Relaxed structures from a DFT study of the solute Zn on the (111) surface of Cu (Fm-3m); unreconstructed, with the B step (close-packed, with a triangular microfacet), on the vicinal (332) surface with terraces 11.7 Å wide, one Zn per 7.6 Å of step

They can include metastable forms, forms that only their symmetry keeps from distorting, and reference structures, such as a clean host or a free molecule. Many lattices were held, and may come from another functional.

A slab (80 Cu and 1 Zn atoms), relaxed in PBEsol with the first 39 atoms held:
81
Lattice="7.5721 0 0 0 11.8387 0 0 0 23.9" pbc="T T F"
Cu 1.262 7.534 5.503
Cu 3.786 7.534 5.503
Cu 6.31 7.534 5.503
Cu 0 9.686 5.884
Cu 2.524 9.686 5.884
Cu 5.048 9.686 5.884
Cu 1.262 0 6.264
Cu 3.786 0 6.264
Cu 6.31 0 6.264
Cu 0 2.152 6.645
Cu 2.524 2.152 6.645
Cu 5.048 2.152 6.645
Cu 1.262 4.305 7.025
Cu 3.786 4.305 7.025
Cu 6.31 4.305 7.025
Cu 0 6.457 7.406
Cu 2.524 6.457 7.406
Cu 5.048 6.457 7.406
Cu 1.262 8.61 7.786
Cu 3.786 8.61 7.786
Cu 6.31 8.61 7.786
Cu 0 10.762 8.167
Cu 2.524 10.762 8.167
Cu 5.048 10.762 8.167
Cu 1.262 1.076 8.547
Cu 3.786 1.076 8.547
Cu 6.31 1.076 8.547
Cu 0 3.229 8.928
Cu 2.524 3.229 8.928
Cu 5.048 3.229 8.928
Cu 1.262 5.381 9.308
Cu 3.786 5.381 9.308
Cu 6.31 5.381 9.308
Cu 0 7.534 9.689
Cu 2.524 7.534 9.689
Cu 5.048 7.534 9.689
Cu 1.262 9.686 10.069
Cu 3.786 9.686 10.069
Cu 6.31 9.686 10.069
Cu 0 0 10.435
Cu 2.526 0.002 10.433
Cu 5.046 0.002 10.433
Cu 1.263 2.157 10.804
Cu 3.786 2.155 10.807
Cu 6.309 2.157 10.804
Cu 0 4.314 11.185
Cu 2.523 4.316 11.185
Cu 5.049 4.316 11.185
Cu 1.262 6.452 11.584
Cu 3.786 6.451 11.584
Cu 6.31 6.452 11.584
Cu 0 8.597 11.96
Cu 2.524 8.595 11.959
Cu 5.048 8.595 11.959
Cu 1.261 10.751 12.322
Cu 3.786 10.753 12.325
Cu 6.311 10.751 12.322
Cu 0 1.077 12.688
Cu 2.524 1.076 12.691
Cu 5.048 1.076 12.691
Cu 1.263 3.247 13.05
Cu 6.309 3.247 13.05
Cu 3.786 3.247 13.052
Cu 0 5.439 13.503
Cu 2.525 5.439 13.504
Cu 5.047 5.439 13.504
Cu 1.267 7.558 13.875
Cu 3.786 7.563 13.871
Cu 6.305 7.558 13.875
Cu 2.531 9.702 14.223
Cu 5.041 9.702 14.223
Zn 0 9.678 14.372
Cu 1.267 0.007 14.581
Cu 3.786 0.001 14.577
Cu 6.306 0.007 14.581
Cu 0 2.132 14.937
Cu 2.525 2.131 14.939
Cu 5.047 2.131 14.939
Cu 1.263 4.242 15.244
Cu 3.786 4.243 15.246
Cu 6.309 4.242 15.244

A slab (80 Cu and 1 Zn atoms), relaxed in PBEsol with the first 39 atoms held:
81
Lattice="7.5721 0 0 0 11.8387 0 0 0 23.9" pbc="T T F"
Cu 1.262 7.534 5.503
Cu 3.786 7.534 5.503
Cu 6.31 7.534 5.503
Cu 0 9.686 5.884
Cu 2.524 9.686 5.884
Cu 5.048 9.686 5.884
Cu 1.262 0 6.264
Cu 3.786 0 6.264
Cu 6.31 0 6.264
Cu 0 2.152 6.645
Cu 2.524 2.152 6.645
Cu 5.048 2.152 6.645
Cu 1.262 4.305 7.025
Cu 3.786 4.305 7.025
Cu 6.31 4.305 7.025
Cu 0 6.457 7.406
Cu 2.524 6.457 7.406
Cu 5.048 6.457 7.406
Cu 1.262 8.61 7.786
Cu 3.786 8.61 7.786
Cu 6.31 8.61 7.786
Cu 0 10.762 8.167
Cu 2.524 10.762 8.167
Cu 5.048 10.762 8.167
Cu 1.262 1.076 8.547
Cu 3.786 1.076 8.547
Cu 6.31 1.076 8.547
Cu 0 3.229 8.928
Cu 2.524 3.229 8.928
Cu 5.048 3.229 8.928
Cu 1.262 5.381 9.308
Cu 3.786 5.381 9.308
Cu 6.31 5.381 9.308
Cu 0 7.534 9.689
Cu 2.524 7.534 9.689
Cu 5.048 7.534 9.689
Cu 1.262 9.686 10.069
Cu 3.786 9.686 10.069
Cu 6.31 9.686 10.069
Cu 0 11.836 10.435
Cu 2.524 11.836 10.435
Cu 5.048 11.836 10.435
Cu 1.263 2.153 10.806
Cu 3.786 2.155 10.808
Cu 6.31 2.153 10.806
Cu 0 4.311 11.183
Cu 2.525 4.316 11.187
Cu 5.047 4.316 11.187
Cu 1.267 6.457 11.576
Cu 3.786 6.456 11.584
Cu 6.305 6.457 11.576
Cu 0 8.598 11.959
Cu 2.526 8.598 11.958
Cu 5.047 8.598 11.958
Cu 1.263 10.752 12.326
Cu 3.786 10.751 12.325
Cu 6.309 10.752 12.326
Cu 0 1.072 12.691
Cu 2.525 1.071 12.691
Cu 5.047 1.071 12.691
Cu 1.268 3.235 13.048
Cu 6.304 3.235 13.048
Cu 3.786 3.244 13.052
Cu 2.533 5.447 13.509
Cu 5.039 5.447 13.509
Zn 0 5.47 13.543
Cu 1.274 7.594 13.873
Cu 3.786 7.574 13.877
Cu 6.298 7.594 13.873
Cu 0 9.712 14.224
Cu 2.527 9.71 14.225
Cu 5.045 9.71 14.225
Cu 1.263 11.836 14.579
Cu 3.786 11.834 14.581
Cu 6.309 11.836 14.579
Cu 0 2.119 14.941
Cu 2.528 2.117 14.941
Cu 5.044 2.117 14.941
Cu 3.786 4.233 15.248
Cu 1.274 4.215 15.259
Cu 6.298 4.215 15.259

A slab (80 Cu and 1 Zn atoms), relaxed in PBEsol with the first 39 atoms held:
81
Lattice="7.5721 0 0 0 11.8387 0 0 0 23.9" pbc="T T F"
Cu 1.262 7.534 5.503
Cu 3.786 7.534 5.503
Cu 6.31 7.534 5.503
Cu 0 9.686 5.884
Cu 2.524 9.686 5.884
Cu 5.048 9.686 5.884
Cu 1.262 0 6.264
Cu 3.786 0 6.264
Cu 6.31 0 6.264
Cu 0 2.152 6.645
Cu 2.524 2.152 6.645
Cu 5.048 2.152 6.645
Cu 1.262 4.305 7.025
Cu 3.786 4.305 7.025
Cu 6.31 4.305 7.025
Cu 0 6.457 7.406
Cu 2.524 6.457 7.406
Cu 5.048 6.457 7.406
Cu 1.262 8.61 7.786
Cu 3.786 8.61 7.786
Cu 6.31 8.61 7.786
Cu 0 10.762 8.167
Cu 2.524 10.762 8.167
Cu 5.048 10.762 8.167
Cu 1.262 1.076 8.547
Cu 3.786 1.076 8.547
Cu 6.31 1.076 8.547
Cu 0 3.229 8.928
Cu 2.524 3.229 8.928
Cu 5.048 3.229 8.928
Cu 1.262 5.381 9.308
Cu 3.786 5.381 9.308
Cu 6.31 5.381 9.308
Cu 0 7.534 9.689
Cu 2.524 7.534 9.689
Cu 5.048 7.534 9.689
Cu 1.262 9.686 10.069
Cu 3.786 9.686 10.069
Cu 6.31 9.686 10.069
Cu 0 -0.001 10.437
Cu 2.524 -0.001 10.437
Cu 5.048 11.837 10.436
Cu 1.262 2.151 10.797
Cu 3.787 2.156 10.805
Cu 6.309 2.156 10.805
Cu 2.525 4.318 11.187
Cu 5.048 4.318 11.182
Cu 7.571 4.318 11.187
Cu 1.262 6.452 11.582
Cu 3.787 6.455 11.582
Cu 6.309 6.455 11.582
Cu 0.001 8.594 11.961
Cu 2.523 8.594 11.961
Cu 5.048 8.596 11.962
Cu 1.262 10.752 12.326
Cu 3.786 10.753 12.326
Cu 6.311 10.753 12.326
Cu 0 1.076 12.695
Cu 2.524 1.076 12.695
Cu 5.048 1.073 12.692
Cu 1.262 3.243 13.036
Cu 3.789 3.246 13.045
Cu 6.307 3.246 13.045
Cu 2.526 5.446 13.503
Cu 5.048 5.446 13.504
Cu 7.57 5.446 13.503
Cu 1.262 7.569 13.876
Cu 3.786 7.568 13.877
Cu 6.31 7.568 13.877
Cu 0 9.703 14.223
Cu 2.524 9.703 14.223
Cu 5.048 9.702 14.224
Cu 1.262 11.834 14.579
Cu 3.787 11.83 14.58
Cu 6.309 11.83 14.58
Cu 2.528 2.121 14.94
Cu 5.048 2.12 14.939
Cu 7.568 2.121 14.94
Cu 3.795 4.236 15.245
Cu 6.301 4.236 15.245
Zn 1.262 4.269 15.33

A slab (81 Cu and 1 Zn atoms), relaxed in PBEsol with the first 39 atoms held:
82
Lattice="7.5721 0 0 0 11.8387 0 0 0 23.9" pbc="T T F"
Cu 1.262 7.534 5.503
Cu 3.786 7.534 5.503
Cu 6.31 7.534 5.503
Cu 0 9.686 5.884
Cu 2.524 9.686 5.884
Cu 5.048 9.686 5.884
Cu 1.262 0 6.264
Cu 3.786 0 6.264
Cu 6.31 0 6.264
Cu 0 2.152 6.645
Cu 2.524 2.152 6.645
Cu 5.048 2.152 6.645
Cu 1.262 4.305 7.025
Cu 3.786 4.305 7.025
Cu 6.31 4.305 7.025
Cu 0 6.457 7.406
Cu 2.524 6.457 7.406
Cu 5.048 6.457 7.406
Cu 1.262 8.61 7.786
Cu 3.786 8.61 7.786
Cu 6.31 8.61 7.786
Cu 0 10.762 8.167
Cu 2.524 10.762 8.167
Cu 5.048 10.762 8.167
Cu 1.262 1.076 8.547
Cu 3.786 1.076 8.547
Cu 6.31 1.076 8.547
Cu 0 3.229 8.928
Cu 2.524 3.229 8.928
Cu 5.048 3.229 8.928
Cu 1.262 5.381 9.308
Cu 3.786 5.381 9.308
Cu 6.31 5.381 9.308
Cu 0 7.534 9.689
Cu 2.524 7.534 9.689
Cu 5.048 7.534 9.689
Cu 1.262 9.686 10.069
Cu 3.786 9.686 10.069
Cu 6.31 9.686 10.069
Cu 0 11.836 10.44
Cu 2.524 11.836 10.439
Cu 5.048 11.836 10.44
Cu 1.261 2.153 10.808
Cu 3.787 2.153 10.808
Cu 6.31 2.157 10.812
Cu 2.524 4.306 11.179
Cu 5.049 4.315 11.189
Cu 7.571 4.315 11.189
Cu 1.258 6.46 11.579
Cu 3.79 6.46 11.579
Cu 6.31 6.455 11.586
Cu 0 8.599 11.964
Cu 2.524 8.596 11.955
Cu 5.048 8.599 11.964
Cu 1.265 10.746 12.334
Cu 3.783 10.746 12.334
Cu 6.31 10.753 12.329
Cu 0 1.072 12.694
Cu 2.524 1.071 12.696
Cu 5.048 1.072 12.694
Cu 1.259 3.239 13.059
Cu 3.789 3.239 13.059
Cu 6.31 3.247 13.058
Cu 2.524 5.403 13.43
Cu 5.052 5.443 13.512
Cu 7.568 5.443 13.512
Cu 1.253 7.589 13.887
Cu 3.795 7.589 13.887
Cu 6.31 7.573 13.874
Cu 5.052 9.714 14.235
Cu 7.568 9.714 14.235
Cu 2.524 9.702 14.251
Cu 1.261 0.002 14.586
Cu 3.787 0.002 14.586
Cu 6.31 0.007 14.587
Cu 0.004 2.135 14.943
Cu 2.524 2.127 14.944
Cu 5.044 2.135 14.943
Cu 6.31 4.241 15.256
Cu 1.271 4.251 15.293
Cu 3.777 4.251 15.293
Zn 2.524 6.397 15.643

A slab (81 Cu and 1 Zn atoms), relaxed in PBEsol with the first 39 atoms held:
82
Lattice="7.5721 0 0 0 11.8387 0 0 0 23.9" pbc="T T F"
Cu 1.262 7.534 5.503
Cu 3.786 7.534 5.503
Cu 6.31 7.534 5.503
Cu 0 9.686 5.884
Cu 2.524 9.686 5.884
Cu 5.048 9.686 5.884
Cu 1.262 0 6.264
Cu 3.786 0 6.264
Cu 6.31 0 6.264
Cu 0 2.152 6.645
Cu 2.524 2.152 6.645
Cu 5.048 2.152 6.645
Cu 1.262 4.305 7.025
Cu 3.786 4.305 7.025
Cu 6.31 4.305 7.025
Cu 0 6.457 7.406
Cu 2.524 6.457 7.406
Cu 5.048 6.457 7.406
Cu 1.262 8.61 7.786
Cu 3.786 8.61 7.786
Cu 6.31 8.61 7.786
Cu 0 10.762 8.167
Cu 2.524 10.762 8.167
Cu 5.048 10.762 8.167
Cu 1.262 1.076 8.547
Cu 3.786 1.076 8.547
Cu 6.31 1.076 8.547
Cu 0 3.229 8.928
Cu 2.524 3.229 8.928
Cu 5.048 3.229 8.928
Cu 1.262 5.381 9.308
Cu 3.786 5.381 9.308
Cu 6.31 5.381 9.308
Cu 0 7.534 9.689
Cu 2.524 7.534 9.689
Cu 5.048 7.534 9.689
Cu 1.262 9.686 10.069
Cu 3.786 9.686 10.069
Cu 6.31 9.686 10.069
Cu 2.527 0.002 10.428
Cu 7.569 0.002 10.428
Cu 5.048 11.837 10.44
Cu 1.262 2.152 10.809
Cu 3.786 2.153 10.811
Cu 6.31 2.153 10.811
Cu 0 4.315 11.186
Cu 2.524 4.315 11.186
Cu 5.048 4.314 11.185
Cu 1.262 6.452 11.587
Cu 3.786 6.452 11.582
Cu 6.31 6.452 11.582
Cu 0.004 8.593 11.965
Cu 2.52 8.593 11.965
Cu 5.048 8.596 11.965
Cu 1.262 10.759 12.302
Cu 3.785 10.755 12.33
Cu 6.312 10.755 12.33
Cu 2.526 1.068 12.698
Cu 5.048 1.07 12.706
Cu 7.57 1.068 12.698
Cu 1.262 3.242 13.051
Cu 3.787 3.245 13.051
Cu 6.309 3.245 13.051
Cu 0.001 5.441 13.503
Cu 2.523 5.441 13.503
Cu 5.048 5.437 13.5
Cu 1.262 7.563 13.909
Cu 3.79 7.553 13.878
Cu 6.306 7.553 13.878
Cu 2.555 9.688 14.208
Cu 5.048 9.695 14.232
Cu 7.541 9.688 14.208
Cu 1.262 0.031 14.587
Cu 3.786 11.832 14.61
Cu 6.31 11.832 14.61
Cu 2.528 2.137 14.946
Cu 5.048 2.13 14.943
Cu 7.568 2.137 14.946
Cu 1.262 4.247 15.244
Cu 3.788 4.247 15.244
Cu 6.308 4.247 15.244
Zn 1.262 10.064 16.203

A slab (81 Cu and 1 Zn atoms), relaxed in PBEsol with the first 39 atoms held:
82
Lattice="7.5721 0 0 0 11.8387 0 0 0 23.9" pbc="T T F"
Cu 1.262 7.534 5.503
Cu 3.786 7.534 5.503
Cu 6.31 7.534 5.503
Cu 0 9.686 5.884
Cu 2.524 9.686 5.884
Cu 5.048 9.686 5.884
Cu 1.262 0 6.264
Cu 3.786 0 6.264
Cu 6.31 0 6.264
Cu 0 2.152 6.645
Cu 2.524 2.152 6.645
Cu 5.048 2.152 6.645
Cu 1.262 4.305 7.025
Cu 3.786 4.305 7.025
Cu 6.31 4.305 7.025
Cu 0 6.457 7.406
Cu 2.524 6.457 7.406
Cu 5.048 6.457 7.406
Cu 1.262 8.61 7.786
Cu 3.786 8.61 7.786
Cu 6.31 8.61 7.786
Cu 0 10.762 8.167
Cu 2.524 10.762 8.167
Cu 5.048 10.762 8.167
Cu 1.262 1.076 8.547
Cu 3.786 1.076 8.547
Cu 6.31 1.076 8.547
Cu 0 3.229 8.928
Cu 2.524 3.229 8.928
Cu 5.048 3.229 8.928
Cu 1.262 5.381 9.308
Cu 3.786 5.381 9.308
Cu 6.31 5.381 9.308
Cu 0 7.534 9.689
Cu 2.524 7.534 9.689
Cu 5.048 7.534 9.689
Cu 1.262 9.686 10.069
Cu 3.786 9.686 10.069
Cu 6.31 9.686 10.069
Cu 0 0.001 10.428
Cu 2.523 11.836 10.437
Cu 5.049 11.836 10.437
Cu 1.262 2.155 10.807
Cu 3.786 2.153 10.81
Cu 6.31 2.155 10.807
Cu 0 4.313 11.189
Cu 2.524 4.315 11.187
Cu 5.048 4.315 11.187
Cu 1.262 6.451 11.582
Cu 3.786 6.454 11.583
Cu 6.31 6.451 11.582
Cu 0 8.596 11.959
Cu 2.523 8.598 11.967
Cu 5.049 8.598 11.967
Cu 1.261 10.757 12.323
Cu 3.786 10.751 12.338
Cu 6.311 10.757 12.323
Cu 0 1.07 12.69
Cu 2.523 1.074 12.694
Cu 5.049 1.074 12.694
Cu 1.261 3.24 13.055
Cu 3.786 3.247 13.051
Cu 6.311 3.24 13.055
Cu 0 5.438 13.504
Cu 2.524 5.44 13.504
Cu 5.048 5.44 13.504
Cu 1.264 7.554 13.877
Cu 3.786 7.563 13.875
Cu 6.308 7.554 13.877
Cu 0 9.672 14.209
Cu 2.523 9.695 14.243
Cu 5.049 9.695 14.243
Cu 1.289 0.013 14.587
Cu 6.283 0.013 14.587
Cu 3.786 11.836 14.593
Cu 2.528 2.135 14.947
Cu 5.044 2.135 14.947
Cu 0 2.121 14.965
Cu 1.262 4.243 15.246
Cu 3.786 4.247 15.246
Cu 6.311 4.243 15.246
Zn 0 10.804 16.341
